Computed values

* pyrochlore Lu<sub>2</sub>Sn<sub>2</sub>O<sub>7</sub>, substitutional yttrium impurity at the lutetium site (Y<sub>Lu</sub>), 1 in every 8 substituted: PBEsol theoretical largest spacing between adjacent energy levels near the Fermi level 2.735 eV, theoretical energy of the lowest unoccupied state relative to the highest occupied state 2.735 eV
* tetragonal Cs<sub>2</sub>TeCl<sub>4</sub>I<sub>2</sub> (I4/mmm): LDA theoretical largest spacing between adjacent energy levels near the Fermi level 1.833 eV, theoretical energy of the lowest unoccupied state relative to the highest occupied state 1.833 eV
* hexagonal CrSi<sub>2</sub>, substitutional tin impurity at the silicon site (Sn<sub>Si</sub>), 1 in every 18 substituted: HSE06 theoretical largest spacing between adjacent energy levels near the Fermi level 1.273 eV, theoretical energy of the lowest unoccupied state relative to the highest occupied state 1.273 eV [lab value: undoped CrSi2 (C40, P6222): band gap = 0.35 eV (single crystal)]
* monoclinic NaLaNiWO<sub>6</sub> (P2<sub>1</sub>/m), substitutional manganese impurity at the sodium site (Mn<sub>Na</sub>), 1 in every 4 substituted: HSE06 theoretical largest spacing between adjacent energy levels near the Fermi level 3.495 eV, theoretical energy of the lowest unoccupied state relative to the highest occupied state 0.000 eV, total spin magnetic moment of the cell 12 μ_B, maximum local spin moment 4.424 μ_B
* MgSiO<sub>3</sub> ilmenite, substitutional tin impurity at the silicon site (Sn<sub>Si</sub>), 1 in every 14 substituted: WC theoretical largest spacing between adjacent energy levels near the Fermi level 5.333 eV, theoretical energy of the lowest unoccupied state relative to the highest occupied state 5.333 eV [lab value: undoped MgSiO3 (enstatite, Pbca): band gap = 8.8 eV (300 K, normal-incidence specular reflectance)]
* monoclinic In<sub>2</sub>Al<sub>5</sub>P<sub>3</sub>Sb<sub>4</sub> (Cm): PBEsol0 theoretical largest spacing between adjacent energy levels near the Fermi level 1.119 eV, theoretical energy of the lowest unoccupied state relative to the highest occupied state 1.119 eV
* triclinic MgV<sub>4</sub>O<sub>10</sub> (P-1): r2SCAN0 (remark: doubtful) theoretical largest spacing between adjacent energy levels near the Fermi level 3.895 eV
* BaSrBiSbO6 (R3): HSE06 theoretical largest spacing between adjacent energy levels near the Fermi level 3.102 eV, theoretical energy of the lowest unoccupied state relative to the highest occupied state 3.102 eV